Calculated properties

[r2SCAN+rVV10] triclinic C26H38N6S2 in P-1: electrons per atom (filled shells, S 3p) = 4.5, band centre from the valence band top (filled shells, S 3p) = -1.00 eV
[r2SCAN+U] RbBe2VF8 in R-3: electrons per atom (filled shells, Rb 4p) = 6.0, band centre from the valence band top (filled shells, Rb 4p) = -8.47 eV, electrons per atom (filled shells, V 3d) = 2.9, band centre from the valence band top (filled shells, V 3d) = -2.19 eV, electrons per atom (filled shells, F 2p) = 5.6, band centre from the valence band top (filled shells, F 2p) = -4.35 eV
[r2SCAN] tetragonal SnTaRu2 in I4/mmm: electrons per atom (filled shells, Sn 5p) = 2.7, band centre from the Fermi level (filled shells, Sn 5p) = -5.03 eV
[r2SCAN+rVV10] orthorhombic Cr2Te2BrCl in Pmm2: electrons per atom (filled shells, Br 4p) = 5.4, band centre from the Fermi level (filled shells, Br 4p) = -3.28 eV, electrons per atom (filled shells, Cl 3p) = 5.5, band centre from the Fermi level (filled shells, Cl 3p) = -3.87 eV
[r2SCAN] Ba2CaAg6 in P6/mmm: electrons per atom (filled shells, Ba 5p) = 6.0, band centre from the Fermi level (filled shells, Ba 5p) = -14.04 eV, electrons per atom (filled shells, Ag 4d) = 9.9, band centre from the Fermi level (filled shells, Ag 4d) = -4.90 eV
[r2SCAN+rVV10] monoclinic BaTe2F10 in C2/c: electrons per atom (filled shells, Ba 5p) = 6.0, band centre from the valence band top (filled shells, Ba 5p) = -9.60 eV, electrons per atom (filled shells, Te 5s) = 1.6, band centre from the valence band top (filled shells, Te 5s) = -7.31 eV, electrons per atom (filled shells, Te 5p) = 1.5, band centre from the valence band top (filled shells, Te 5p) = -4.53 eV
[r2SCAN] monoclinic HfCu2Ca2S5 in C2/m: electrons per atom (filled shells, Cu 3d) = 9.7, band centre from the valence band top (filled shells, Cu 3d) = -2.25 eV, electrons per atom (filled shells, Hf 5d) = 2.7, electrons per atom (filled shells, S 3p) = 5.0, band centre from the valence band top (filled shells, S 3p) = -3.63 eV
[r2SCAN+rVV10] monoclinic PdCo2Te3 in P21/m: electrons per atom (filled shells, Co 3d) = 7.8, band centre from the Fermi level (filled shells, Co 3d) = -2.46 eV, electrons per atom (filled shells, Pd 4d) = 9.3, band centre from the Fermi level (filled shells, Pd 4d) = -3.44 eV, electrons per atom (filled shells, Te 5s) = 1.9, band centre from the Fermi level (filled shells, Te 5s) = -11.72 eV
[r2SCAN+rVV10] PdMo(NH3)4O4 in I41/amd: electrons per atom (filled shells, Pd 4d) = 8.7, band centre from the valence band top (filled shells, Pd 4d) = -1.01 eV, electrons per atom (filled shells, Mo 4d) = 3.5, band centre from the valence band top (filled shells, Mo 4d) = -3.97 eV, electrons per atom (filled shells, O 2p) = 4.8, band centre from the valence band top (filled shells, O 2p) = -2.36 eV
[r2SCAN] tetragonal Ga3Zn4MgCa2 in P-4m2: electrons per atom (filled shells, Zn 3d) = 10, band centre from the Fermi level (filled shells, Zn 3d) = -7.46 eV, electrons per atom (filled shells, Ga 4s) = 1.6, band centre from the Fermi level (filled shells, Ga 4s) = -6.34 eV, electrons per atom (filled shells, Ga 4p) = 3.5, band centre from the Fermi level (filled shells, Ga 4p) = -2.35 eV
[r2SCAN] orthorhombic Pd4CoTi5 in Pmm2: electrons per atom (filled shells, Ti 3d) = 2.8, band centre from the Fermi level (filled shells, Ti 3d) = -1.86 eV, electrons per atom (filled shells, Co 3d) = 7.8, band centre from the Fermi level (filled shells, Co 3d) = -2.19 eV, electrons per atom (filled shells, Pd 4d) = 9.2, band centre from the Fermi level (filled shells, Pd 4d) = -3.98 eV
[r2SCAN] Y2Pd3CuGe4 in P-4m2: electrons per atom (filled shells, Y 4d) = 2.0, band centre from the Fermi level (filled shells, Y 4d) = -2.43 eV, electrons per atom (filled shells, Pd 4d) = 9.2, band centre from the Fermi level (filled shells, Pd 4d) = -3.89 eV, electrons per atom (filled shells, Cu 3d) = 9.7, band centre from the Fermi level (filled shells, Cu 3d) = -3.22 eV
[r2SCAN+rVV10] monoclinic C4H20MnN4Te2 in C2/c: electrons per atom (filled shells, C 2p) = 3.1, band centre from the valence band top (filled shells, C 2p) = -6.96 eV, electrons per atom (filled shells, Te 5s) = 1.9, band centre from the valence band top (filled shells, Te 5s) = -10.61 eV, electrons per atom (filled shells, Te 5p) = 4.7, band centre from the valence band top (filled shells, Te 5p) = -1.95 eV
[r2SCAN+rVV10] hexagonal CdRaOSe in P63mc: electrons per atom (filled shells, Cd 4d) = 10, band centre from the valence band top (filled shells, Cd 4d) = -7.28 eV, electrons per atom (filled shells, O 2p) = 5.4, band centre from the valence band top (filled shells, O 2p) = -0.95 eV, electrons per atom (filled shells, Se 4p) = 5.2, band centre from the valence band top (filled shells, Se 4p) = -1.55 eV
[r2SCAN+rVV10] NH4PO2F2 in Pnma: electrons per atom (filled shells, N 2p) = 4.2, band centre from the valence band top (filled shells, N 2p) = -6.16 eV, electrons per atom (filled shells, H 1s) = 0.4, band centre from the valence band top (filled shells, H 1s) = -6.33 eV, electrons per atom (filled shells, P 3p) = 1.1, band centre from the valence band top (filled shells, P 3p) = -4.59 eV
[r2SCAN+U] orthorhombic VFeFrF6 in Imma: electrons per atom (filled shells, Fe 3d) = 6.1, band centre from the valence band top (filled shells, Fe 3d) = -3.22 eV, electrons per atom (filled shells, V 3d) = 2.9, band centre from the valence band top (filled shells, V 3d) = -2.81 eV, electrons per atom (filled shells, F 2p) = 5.7, band centre from the valence band top (filled shells, F 2p) = -5.34 eV
[r2SCAN] tetragonal Pd2ScSi2 in P4/nmm: electrons per atom (filled shells, Sc 3d) = 1.8, band centre from the Fermi level (filled shells, Sc 3d) = -1.97 eV, electrons per atom (filled shells, Pd 4d) = 9.2, band centre from the Fermi level (filled shells, Pd 4d) = -4.44 eV, electrons per atom (filled shells, Si 3p) = 3.0, band centre from the Fermi level (filled shells, Si 3p) = -3.88 eV
[r2SCAN+rVV10] C10H8N2S2 in P21/c: electrons per atom (filled shells, S 3p) = 3.9, band centre from the valence band top (filled shells, S 3p) = -3.62 eV
[r2SCAN] Y2NiRu3 in R-3m: electrons per atom (filled shells, Y 4d) = 2.1, band centre from the Fermi level (filled shells, Y 4d) = -2.43 eV, electrons per atom (filled shells, Ni 3d) = 8.8, band centre from the Fermi level (filled shells, Ni 3d) = -1.87 eV, electrons per atom (filled shells, Ru 4d) = 7.3, band centre from the Fermi level (filled shells, Ru 4d) = -2.60 eV
[r2SCAN] MnFeGe in P-62m: electrons per atom (filled shells, Mn 3d) = 5.8, band centre from the Fermi level (filled shells, Mn 3d) = -2.54 eV, electrons per atom (filled shells, Fe 3d) = 6.9, band centre from the Fermi level (filled shells, Fe 3d) = -2.14 eV, electrons per atom (filled shells, Ge 4s) = 1.5, band centre from the Fermi level (filled shells, Ge 4s) = -9.75 eV
[r2SCAN+rVV10] tetragonal AlBiTeCl4 in I-4: electrons per atom (filled shells, Bi 6s) = 1.9, band centre from the valence band top (filled shells, Bi 6s) = -9.84 eV, electrons per atom (filled shells, Bi 6p) = 2.3, electrons per atom (filled shells, Al 3p) = 1.5, electrons per atom (filled shells, Te 5s) = 1.9, band centre from the valence band top (filled shells, Te 5s) = -9.69 eV
[r2SCAN+rVV10] rhombohedral BiSn2Zn in R3m: electrons per atom (filled shells, Zn 3d) = 9.9, band centre from the Fermi level (filled shells, Zn 3d) = -7.71 eV, electrons per atom (filled shells, Sn 5s) = 1.7, band centre from the Fermi level (filled shells, Sn 5s) = -6.88 eV, electrons per atom (filled shells, Sn 5p) = 2.7, band centre from the Fermi level (filled shells, Sn 5p) = -3.05 eV
[r2SCAN+rVV10] monoclinic IrNiSb6 in C2/m: electrons per atom (filled shells, Sb 5p) = 3.3, band centre from the Fermi level (filled shells, Sb 5p) = -3.80 eV
[r2SCAN] IrPtZn5 in P4/mmm: electrons per atom (filled shells, Ir 5d) = 8.7, band centre from the Fermi level (filled shells, Ir 5d) = -2.64 eV, electrons per atom (filled shells, Pt 5d) = 9.5, band centre from the Fermi level (filled shells, Pt 5d) = -3.23 eV, electrons per atom (filled shells, Zn 3d) = 10, band centre from the Fermi level (filled shells, Zn 3d) = -7.45 eV
[r2SCAN+rVV10] triclinic (C6H10O4N2)Cl2 in P-1: electrons per atom (filled shells, N 2p) = 3.8, band centre from the valence band top (filled shells, N 2p) = -8.91 eV, electrons per atom (filled shells, Cl 3p) = 5.6, band centre from the valence band top (filled shells, Cl 3p) = -2.56 eV
[r2SCAN] Ba2Ta2O7 in Imma: electrons per atom (filled shells, Ba 5p) = 5.9, band centre from the valence band top (filled shells, Ba 5p) = -10.36 eV, electrons per atom (filled shells, Ta 5d) = 2.3, band centre from the valence band top (filled shells, Ta 5d) = -3.57 eV, electrons per atom (filled shells, O 2p) = 5.1, band centre from the valence band top (filled shells, O 2p) = -2.16 eV
[r2SCAN+rVV10] RbK3In2Cl6 in C2/m: electrons per atom (filled shells, In 5p) = 0.8, electrons per atom (filled shells, Cl 3p) = 5.7, band centre from the valence band top (filled shells, Cl 3p) = -2.12 eV
[r2SCAN] tetragonal CuIr3Ca2Ge4 in P-4m2: electrons per atom (filled shells, Ge 4p) = 3.0, band centre from the Fermi level (filled shells, Ge 4p) = -3.91 eV
[r2SCAN] orthorhombic Cu3PtLa2 in Fmmm: electrons per atom (filled shells, La 5d) = 2.2, band centre from the Fermi level (filled shells, La 5d) = -2.55 eV, electrons per atom (filled shells, La 4f) = 0.2, band centre from the Fermi level (filled shells, La 4f) = -2.23 eV, electrons per atom (filled shells, Pt 5d) = 9.1, band centre from the Fermi level (filled shells, Pt 5d) = -3.37 eV
[r2SCAN] tetragonal In5Sc2La2Ca in P4/mbm: electrons per atom (filled shells, La 5d) = 2.3, band centre from the Fermi level (filled shells, La 5d) = -1.69 eV, electrons per atom (filled shells, La 4f) = 0.2, band centre from the Fermi level (filled shells, La 4f) = -0.81 eV, electrons per atom (filled shells, Sc 3d) = 1.8, band centre from the Fermi level (filled shells, Sc 3d) = -1.30 eV
[r2SCAN+U] monoclinic MnNiO2F2 in P2/c: electrons per atom (filled shells, Ni 3d) = 8.1, band centre from the valence band top (filled shells, Ni 3d) = -2.69 eV, electrons per atom (filled shells, Mn 3d) = 4.8, band centre from the valence band top (filled shells, Mn 3d) = -3.87 eV, electrons per atom (filled shells, O 2p) = 4.9, band centre from the valence band top (filled shells, O 2p) = -2.83 eV
[r2SCAN] cubic Rh2NiTe4 in Fd-3m: electrons per atom (filled shells, Te 5p) = 4.1, band centre from the Fermi level (filled shells, Te 5p) = -3.80 eV